- CrCo2Ge (P4/mmm), at 6 GPa: PBEsol+SOC N(E) within ~0.2 eV of E_F 0.487 states/eV per atom, highest spin moment of any atom 2.049 μ_B, largest single-atom μ_orb (magnitude) 0.020 μ_B
- Y3Mn3Zn2N2 (R-3m): DFT-HSE06 formation energy per atom -0.5 eV/atom